Computed values

r2SCAN+D4 predicts that ClCuHgS [Pmma] has a smallest energy separation to the next band among states near the valence band maximum of 0.00 eV, a minimum eigenvalue of the hole effective-mass tensor of 0.42 m₀, a maximum eigenvalue of the hole effective-mass tensor of 16.67 m₀, a vertical energy spacing from the valence band edge to the next band below of 0.05 eV and an average in-plane electron effective mass of 0.42 m₀.
r2SCAN predicts that cubic antiperovskite AsMg$_3$N has a cell volume per atom of 14.9 Å3/atom.
r2SCAN predicts that BePd$_3$Sc [Pm-3m] has a cell volume per atom of 15.2 Å3/atom.
r2SCAN predicts that K3(CO3)F [R-3c] (remark: without LO-TO splitting) has a highest Γ-point phonon frequency of 1412 cm⁻¹.
HSE06, on the structure from r2SCAN gives K2BaW2O8 [R-3m] an ion-clamped dielectric constant from the HSE06 hybrid functional of 2.78.
r2SCAN predicts that lithium zirconium nitride [P-3m1] has a C$_V$ per unit volume at 298 K (r²SCAN, harmonic) of 2.90 MJ/(m³·K).
r2SCAN, of the electrons alone gives FLi$_2$NSr [Cmcm] a birefringence Δn of 0.166 and an optical refractive index of 2.066.
r2SCAN predicts that O$_6$ScSr$_2$V [C2/m] has a clamped-ion dielectric permittivity ε(∞) of 5.70, a frequency of the softest optical mode at the Brillouin-zone center of 35 cm⁻¹, a highest zone-centre phonon wavenumber with the longitudinal-optical (LO) correction of 816 cm⁻¹ and an average frequency of the IR-active modes of 115 cm⁻¹.
r2SCAN gives CdISbSe$_2$ [C2/m] a cell volume per atom of 29.7 Å3/atom.
Boltzmann equation in PET-OMat, on a structure that the potential relaxed and DFT didn't gives strontium cerium oxide [Pnma] (temperature: 300) a relative coherence contribution to the lattice thermal conductivity at 300 K (BTE, machine-learned potential) of 23 %, a MLIP-BTE ratio of four-phonon to total scattering for heat-conducting modes at T = 300 K of 14 % and a Λ$_{50}$ at 300 K (phonon BTE, MLIP) of 13.4 nm.
r2SCAN gives ordered Rb$_{0.75}$K$_{0.25}$Te [P-6m2] a formation energy from the elements of -1.02 eV/atom.
Boltzmann equation in PET-MAD, on a structure that the potential relaxed and DFT didn't predicts that Be$_2$O$_4$Ti [Fdd2] (temperature: 300) has a MLIP-BTE ⟨κ$_{lat}$⟩ at 300 K of 15.37 W/mK, a MLIP-BTE lattice thermal conductivity κ$_L$ in the best-conducting direction at 300 K of 16.49 W/mK, a κ$_L$ along the lowest-κ direction at 300 K (MLIP, BTE) of 13.94 W/mK, a max/min LTC anisotropy at 300 K (MLIP-BTE) of 1.18, a mean lattice contribution to the thermal conductivity at 300 K with all elements monoisotopic (Boltzmann equation, machine-learnt potential) of 15.50 W/mK and a mean relative phonon linewidth at 300 K (BTE, machine-learning potential) of 1.0 %.
r2SCAN predicts that aluminium orthovanadate [Fd-3m] has an ε(0) of 9.9.
PBEsol gives InTeTl [P-3m1] (wavelength: 633, thickness: 10) a CIELAB chroma of 2, a solar-weighted absorptance of a planar surface of 41 %, a luminous transmittance T$_{lum}$ at a film thickness of 10 nm of 11 % and a width of the energy window where the principal components of Re ε differ in sign of 0.00 eV.
r2SCAN predicts that AlHfZn [Imma] has a cell volume per atom of 16.5 Å3/atom.
r2SCAN predicts that ClO$_{12}$Re$_3$Sr$_2$ [P-1] has a clamped-ion dielectric permittivity ε(∞) of 2.63, a frequency of the softest optical mode at the Brillouin-zone center of 30 cm⁻¹ and a highest zone-centre phonon wavenumber with the longitudinal-optical (LO) correction of 1025 cm⁻¹.